Task: estimate the RPBE on r²SCAN+rVV10 geometries result for single chromium atom on free-standing graphene with a divacancy whose 4 rim atoms alternate N, O, N, ... (remark: the same calculation in r2SCAN+rVV10 missed its lab check).
Answer: Eb at the lowest-energy site, relative to the free atom (positive = bound) 2.53 eV and energy relative to an adatom on the pristine sheet at its deepest site -2.57 eV

Task: estimate the rev-vdW-DF2 on r²SCAN+rVV10 geometries result for one Ir atom on free-standing monolayer 1H-MoS2 with two S vacancies, one in each face and as close as they can be (remark: the same calculation in r2SCAN+rVV10 missed its lab check).
Answer: Eb at the lowest-energy site, relative to the free atom (positive = bound) 5.59 eV, ETS − E_free atom for penetration through the sheet -3.76 eV, energy relative to an adatom on the pristine sheet at its deepest site -2.13 eV and transition-state energy of through-layer migration, adatom on the pristine layer as reference -0.30 eV

Task: estimate the r²SCAN+rVV10 result for h-BN monolayer, free-standing, with a 21.8° tilt grain boundary of 5- and 7-membered rings with like-atom B-B bonds, and one Au atom (remark: this method missed its lab check).
Answer: Eb at the lowest-energy site, relative to the free atom (positive = bound) 1.47 eV, ETS − E_free atom for penetration through the sheet 3.11 eV, energy at the most stable site relative to bulk Au 2.35 eV, E_f of the penetration transition state (μ_Au = bulk Au) 6.93 eV, energy relative to an adatom on the pristine sheet at its deepest site -0.92 eV and transition-state energy of through-layer migration, adatom on the pristine layer as reference 3.66 eV

Q: What does RPBE on r²SCAN+rVV10 geometries give for one Co atom on free-standing graphene with a six-atom hole (one ring) whose 6 rim atoms are replaced by O (remark: the same calculation in r2SCAN+rVV10 missed its lab check)?
A: The Eb at the lowest-energy site, relative to the free atom (positive = bound) is 0.50 eV, the ETS − E_free atom for penetration through the sheet is 0.58 eV, the energy relative to an adatom on the pristine sheet at its deepest site is -0.36 eV and the transition-state energy of through-layer migration, adatom on the pristine layer as reference is 0.72 eV.

Task: estimate the RPBE on rescaled r²SCAN geometries result for the substitutional Ru-S pair (both on Cu sites) in Cu (Fm-3m, cubic) (108-site supercell, 2.30 Å apart, on lattice sites 2.53 Å apart, sharing 4 host neighbours) (remark: the same calculation in r2SCAN missed its lab check on indium's pairs in Cu and Ag).
Answer: binding energy (positive for attraction) 0.203 eV

Task: estimate the HSE06+rVV10 on r²SCAN+rVV10 geometries result for single iridium atom on free-standing graphene with a divacancy whose 4 rim atoms alternate N, O, N, ... (remark: the same calculation in r2SCAN+rVV10 missed its lab check).
Answer: Eb at the lowest-energy site, relative to the free atom (positive = bound) 4.64 eV and energy relative to an adatom on the pristine sheet at its deepest site -3.47 eV

Q: What does HSE06+rVV10 on r²SCAN+rVV10 geometries give for one Bi atom on a perfect, vacancy-free 1H-MoS2 ML sheet (freestanding) (remark: the same calculation in r2SCAN+rVV10 missed its lab check)?
A: The Eb at the lowest-energy site, relative to the free atom (positive = bound) is 0.37 eV and the ETS − E_free atom for penetration through the sheet is 6.56 eV.

Q: What does rev-vdW-DF2 on r²SCAN+rVV10 geometries give for one Ti atom on free-standing single-layer h-BN with a tetravacancy (one N and its three neighbours) having 6 H-terminated rim atoms, one H each (remark: the same calculation in r2SCAN+rVV10 missed its lab check)?
A: The Eb at the lowest-energy site, relative to the free atom (positive = bound) is 1.00 eV, the ETS − E_free atom for penetration through the sheet is -0.04 eV, the energy relative to an adatom on the pristine sheet at its deepest site is -0.09 eV and the transition-state energy of through-layer migration, adatom on the pristine layer as reference is 0.87 eV.

Task: estimate the r2SCAN result for a pair of substitutional molybdenum (replacing aluminum) and interstitial nitrogen atoms in Al (Fm-3m, cubic) (108-site supercell, 3.50 Å apart, sharing 2 host neighbours, N beside 4 Al) (remark: not checked against measurements; the interaction reaches far, so further shells and periodic images may matter; may not be converged with the k-mesh).
Answer: binding energy (positive for attraction) -0.124 eV

Q: What does RPBE on rev-vdW-DF2 geometries give for one In atom on a free-standing 1H-TaS2 monolayer with a top-bottom S vacancy pair at the closest possible separation (remark: the same calculation in r2SCAN+rVV10 missed its lab check)?
A: The Eb at the lowest-energy site, relative to the free atom (positive = bound) is 2.31 eV, the ETS − E_free atom for penetration through the sheet is 0.47 eV, the energy relative to an adatom on the pristine sheet at its deepest site is 0.27 eV and the transition-state energy of through-layer migration, adatom on the pristine layer as reference is 3.05 eV.

Task: estimate the rev-vdW-DF2 on r²SCAN+rVV10 geometries result for one Fe adatom on free-standing monolayer 1H-MoS2 with a 21.8° pentagon-heptagon tilt boundary containing Mo-Mo bonds (remark: the same calculation in r2SCAN+rVV10 missed its lab check).
Answer: Eb at the lowest-energy site, relative to the free atom (positive = bound) 4.52 eV, ETS − E_free atom for penetration through the sheet -3.74 eV, energy relative to an adatom on the pristine sheet at its deepest site -2.23 eV and transition-state energy of through-layer migration, adatom on the pristine layer as reference -1.45 eV

Q: What does HSE06+rVV10 on r²SCAN+rVV10 geometries give for single Fe atom on unsupported graphene with one V_C point defect (remark: the same calculation in r2SCAN+rVV10 missed its lab check)?
A: The Eb at the lowest-energy site, relative to the free atom (positive = bound) is 5.65 eV and the energy relative to an adatom on the pristine sheet at its deepest site is -5.52 eV.